{"formula": "OH-terminated amorphous SiO2 (4.1 OH nm⁻²)", "case": "O atom (in a molecule with no bond to the surface; bonded to H and O; donating an H bond to O; one of 2 alike) of intact adsorbed H2O2, areal coverage of 0.69 per square nanometer", "xc": "r²SCAN ΔSCF on r²SCAN+rVV10 geometries", "remark": "not checked against measurements; one small patch, and a learned potential made the glass; the surface is metastable, as it has a lower form; less sure, as electrons probably drifted into a level that the hole pulls down", "O 1s core-level shift (CLS) referenced to the O with H and O as bonded neighbors in isolated gas-phase H2O2 [eV]": -0.85, "final-state (screening) part of the O 1s shift (relative to O bonded to H and O in gaseous H2O2) [eV]": -1.30}
{"formula": "diffusion of the interstitial N along the Σ5 (210)[001] symmetric tilt grain boundary in L12 Al3Sc", "xc": "PBEsol", "remark": "not checked against measurements", "diffusion barrier along [001] [eV]": 0.85, "diffusion barrier along [1-20] [eV]": 0.93, "excess migration barrier over bulk for the easiest direction [eV]": -0.25, "migration barrier in the easiest direction minus the bulk's, plus the segregation energy [eV]": -0.88}
{"formula": "pristine (001) facet of C54-type TiSi2", "case": "Si atom (bonded to N and 3 C) of intact adsorbed SiMe3(NMe2), areal coverage of 0.64 per square nanometer", "xc": "r²SCAN ΔSCF on r²SCAN+rVV10 geometries", "remark": "not checked against measurements; the thin slab distorts; the surface is metastable, as it has a lower form; a bond of the surface opens; the hole is probably overscreened in this small cell", "core-level Si 2p3/2 binding-energy shift (relative to Si bonded to N and 3 C in gaseous SiMe3(NMe2), after adding the adsorbate-free surface's work function) [eV]": -0.37, "final-state (screening) part of the Si 2p3/2 shift (relative to Si bonded to N and 3 C in gaseous SiMe3(NMe2), after adding the adsorbate-free surface's work function) [eV]": -1.63}
{"formula": "ZnEt2 adsorbed on Mo(110), with half a layer of O in threefold hollows (2×1)", "case": "coverage 0.89 per nm², intact", "xc": "vdW-DF2", "remark": "not checked against measurements; at best metastable, as a reacted form is lower in r2SCAN+rVV10", "E_ads (negative for stable adsorption) [eV]": -0.56}
{"formula": "In2O3 (Ia-3) with Cl on 2.08% of the O sites (9.5×10²⁰ cm⁻³)", "case": "periodic array of neutral dopants, at the undoped r2SCAN lattice", "xc": "r²SCAN", "remark": "not checked against measurements", "⟨Δa/a⟩ expected on full cell relaxation [%]": 0.551, "linear lattice strain per unit dopant concentration [Å^3]": 5.77, "calculated energy gap change attributable purely to doping-induced lattice strain [eV]": -0.094}
{"formula": "oxygen vacancy (V_O) in the vicinity of the SiO2/GaN(1-100) interface", "case": "distance to interface 2 = 5.4 Å, in a-SiO2, Si coordination number 2", "xc": "r²SCAN", "remark": "one site in one model; shallow levels aren't counted", "thermodynamically stable charge state for EF at the GaN valence band maximum [e]": 2, "stable defect charge state at EF = EC of GaN [e]": 0.00}
{"formula": "CaF2", "sg": "Fm-3m", "case": "vacancy of Ca next to a vacancy of F, in its lowest form at each charge", "xc": "HSE06", "remark": "an unsure charge correction; not checked against measurements", "d(ET − EV)/dp, -1/-2 level [meV/GPa]": 53, "shift per unit pressure of the (-1/-2) trap depth measured from the conduction band edge, EC − ET [meV/GPa]": 23}
{"formula": "tellurium-doped Hf0.5Zr0.5O2 in the polar Pca2_1 phase, Te on 6.25% of cation sites", "case": "no applied stress, random alloy modelled by one Hf15Zr15Te2O64 SQS, single-domain, axis convention: 1 the longest axis, 3 parallel to P on the fluorite-referenced branch", "xc": "r²SCAN+rVV10", "remark": "not checked against measurements", "33 component of the piezoelectric strain tensor d [pm/V]": -1.4, "31 component of the piezoelectric strain tensor d [pm/V]": -3.1, "32 component of the piezoelectric strain tensor d [pm/V]": -1.8, "15 component of the piezoelectric strain tensor d [pm/V]": -2.9, "24 component of the piezoelectric strain tensor d [pm/V]": 7.3, "d33,f with in-plane substrate clamping, along c [pm/V]": -2.99}
{"formula": "otherwise hydrogen-covered silicon (110) surface", "case": "reaction CH3* + H* → CH4(g) (recombinative desorption) at two bonded surface atoms (Si-CH3 and Ge-H), 1.25 nm² supercell", "xc": "HSE06-D3(BJ)//r²SCAN+rVV10 with a CCSD(T) cluster correction", "remark": "r2SCAN+rVV10 missed its lab check on barriers; a higher saddle may lie on the way", "forward reaction barrier, Ea,fwd [eV]": 2.89, "energy barrier of the reverse surface reaction, from adsorbed products [eV]": 1.49}
{"formula": "β-Ga2O3", "sg": "C2/m", "case": "vacancy of O next to interstitial H, on the O site with 4 Ga neighbours at a mean 2.01 Å, net spin 0 μB at charge +3 and 1 μB at charge +2, in a metastable form at charge +2", "xc": "HSE06 + one-dimensional multiphonon theory", "remark": "one charge is never the lowest (negative U); the pair isn't bound at some charges; from an extrapolated curve; near or past the s-wave limit, so it only shows fast capture; such values missed their lab check badly, and real capture can be far faster", "direct multiphonon-emission cross section for conduction-band electron capture at 300 K, q = +3 [cm²]": 8.8e-12, "direct multiphonon-emission cross section for conduction-band electron capture at 150 K, q = +3 [cm²]": 1.6e-11, "direct multiphonon-emission cross section for conduction-band electron capture at 450 K, q = +3 [cm²]": 6.2e-12, "direct multiphonon rate coefficient for electron capture at T = 300 K into the defect with initial charge q = +3 [cm³/s]": 0.00020, "Ea of the electron capture cross section around 300 K, defect initially in charge state +3 [eV]": -0.02}
{"formula": "the reaction Mo(Cp)* → Mo(cyclo[CCHCHCHCH])* + H* on Mo/N-terminated β-Mo2N(001)", "xc": "rev-vdW-DF2", "remark": "this method missed its lab check", "Ea from the adsorbed reactant [eV]": 0.64}
{"formula": "H-passivated Si(001)-(2×1) with −1.5% biaxial in-plane strain", "case": "reaction SiH2(g) + H* → SiH3* (insertion in a surface bond) at a surface Si atom, 2.29 nm² supercell", "xc": "HSE06-D3(BJ)//r²SCAN+rVV10", "remark": "not checked against measurements; a structure isn't fully relaxed", "product energy referenced to the separated reactants [eV]": -3.04}